{"compound": "amorphous form of In2O3", "system": "O atom (bonded to 3 In; 3.22 Å from the defect) at interstitial H (charge -1; as a hydroxyl; nearest metals In at 2.7 Å, In at 2.8 Å, In at 2.9 Å, In at 3.0 Å and In at 3.1 Å)", "method": "DFT (r2SCAN)", "remark": "not checked against measurements; a learned potential made the glass; it may ionize in a larger cell; metals trap two of the electrons, and in HSE06 such forms are almost never as stable as charge +1; without the cell's charged background, about 0.2 eV higher per unit of positive charge; with the core hole its sign may differ", "O 1s binding energy shift in the initial-state approximation, relative to the O mean in the pristine film [eV]": -0.22, "O 1s binding energy shift in the initial-state approximation, relative to the same atom without the defect [eV]": -0.08}
{"compound": "amorphous 2:1:1 indium-gallium-zinc oxide", "system": "O atom (bonded to 1 In, 2 Ga and 1 Zn; to 1 In, 1 Ga and 1 Zn without the defect; 1.74 Å from the defect) at an O vacancy holding one H (charge +1; as H on metal; the missing O was bonded to 1 In, 1 Ga and 2 Zn; nearest metals In at 1.9 Å, Zn at 2.0 Å, Zn at 2.1 Å, Ga at 2.2 Å and Ga at 3.6 Å)", "method": "DFT (r2SCAN)", "remark": "not checked against measurements; a learned potential made the glass; without the cell's charged background, about 0.2 eV higher per unit of positive charge; with the core hole its sign may differ", "O 1s binding energy shift in the initial-state approximation, relative to the O mean in the pristine film [eV]": 0.18, "O 1s binding energy shift in the initial-state approximation, relative to the same atom without the defect [eV]": 0.30}
{"compound": "amorphous InGaZnO4 cooled from the melt at 3 K/ps", "system": "O atom (bonded to 1 In, 1 Ga and 1 Zn; 3.20 Å from the defect) at interstitial H (charge -1; as H on metal; nearest metals In at 1.7 Å, Zn at 2.5 Å, Ga at 2.7 Å, Ga at 2.7 Å and Ga at 3.6 Å)", "method": "DFT (r2SCAN)", "remark": "not checked against measurements; a learned potential made the glass; usually not the lowest form at this charge; includes a lasting rearrangement of the glass; without the cell's charged background, about 0.2 eV higher per unit of positive charge; with the core hole its sign may differ", "O 1s binding energy shift in the initial-state approximation, relative to the O mean in the pristine film [eV]": -0.50, "O 1s binding energy shift in the initial-state approximation, relative to the same atom without the defect [eV]": -0.23}
{"compound": "amorphous 2:3:1 indium-gallium-zinc oxide", "system": "O atom (bonded to 1 In and 2 Ga; 2.12 Å from the defect) at an O vacancy (charge +2; the missing O was bonded to 1 In, 2 Ga and 1 Zn; nearest metals Ga at 1.9 Å, Ga at 2.2 Å, Zn at 2.3 Å, In at 2.7 Å and Ga at 3.0 Å)", "method": "DFT (r2SCAN)", "remark": "not checked against measurements; a learned potential made the glass; without the cell's charged background, about 0.2 eV higher per unit of positive charge; with the core hole its sign may differ", "O 1s binding energy shift in the initial-state approximation, relative to the O mean in the pristine film [eV]": 0.40, "O 1s binding energy shift in the initial-state approximation, relative to the same atom without the defect [eV]": 0.87}
{"compound": "amorphous 2:1:2 indium-gallium-zinc oxide", "system": "O atom (neighbours Zn at 1.98 Å (which has 4 O), Zn at 2.07 Å (4 O), In at 2.16 Å (6 O), In at 2.18 Å (6 O); 2.74 Å from the defect) at an O vacancy holding one H (charge +1; as H on metal; the missing O was bonded to 2 Ga and 1 Zn; nearest metals Ga at 1.8 Å, Zn at 2.1 Å, Ga at 2.3 Å, Zn at 2.9 Å and In at 3.2 Å)", "method": "DFT (r2SCAN)", "remark": "not checked against measurements; a learned potential made the glass; without the cell's charged background, about 0.2 eV higher per unit of positive charge; with the core hole its sign may differ", "O 1s binding energy shift in the initial-state approximation, relative to the O mean in the pristine film [eV]": -0.17, "O 1s binding energy shift in the initial-state approximation, relative to the same atom without the defect [eV]": -0.25}
{"compound": "amorphous 3:1:1 indium-gallium-zinc oxide", "system": "O atom (bonded to 3 In and 1 Ga; 3.40 Å from the defect) at an O vacancy holding one H (charge +1; as H on metal; the missing O was bonded to 2 In and 2 Zn; nearest metals Zn at 2.0 Å, In at 2.1 Å, In at 2.4 Å, Zn at 2.6 Å and Zn at 3.1 Å)", "method": "DFT (r2SCAN)", "remark": "not checked against measurements; a learned potential made the glass; without the cell's charged background, about 0.2 eV higher per unit of positive charge; with the core hole its sign may differ", "O 1s binding energy shift in the initial-state approximation, relative to the O mean in the pristine film [eV]": -0.06, "O 1s binding energy shift in the initial-state approximation, relative to the same atom without the defect [eV]": 0.07}
{"compound": "amorphous In-Zn mixed oxide with a molar In-to-Zn ratio of 1:5", "system": "O atom (bonded to 4 Zn; 2.77 Å from the defect) at interstitial H (charge -1; as a hydroxyl; nearest metals Zn at 2.4 Å, Zn at 2.5 Å, Zn at 2.5 Å, Zn at 2.6 Å and Zn at 2.7 Å)", "method": "DFT (r2SCAN)", "remark": "not checked against measurements; a learned potential made the glass; metals trap two of the electrons, and in HSE06 such forms are almost never as stable as charge +1; includes a lasting rearrangement of the glass; without the cell's charged background, about 0.2 eV higher per unit of positive charge; with the core hole its sign may differ", "O 1s binding energy shift in the initial-state approximation, relative to the O mean in the pristine film [eV]": -0.17, "O 1s binding energy shift in the initial-state approximation, relative to the same atom without the defect [eV]": 0.03}
{"compound": "amorphous 4:2:3 indium-gallium-zinc oxide", "system": "O atom (bonded to 1 In and 2 Ga; 2.80 Å from the defect) at interstitial H (charge -1; as H on metal; nearest metals In at 1.8 Å, Ga at 2.3 Å, Ga at 2.7 Å, Zn at 2.8 Å and Zn at 3.0 Å)", "method": "DFT (r2SCAN)", "remark": "not checked against measurements; a learned potential made the glass; usually not the lowest form at this charge; without the cell's charged background, about 0.2 eV higher per unit of positive charge; with the core hole its sign may differ", "O 1s binding energy shift in the initial-state approximation, relative to the O mean in the pristine film [eV]": 0.55, "O 1s binding energy shift in the initial-state approximation, relative to the same atom without the defect [eV]": -0.07}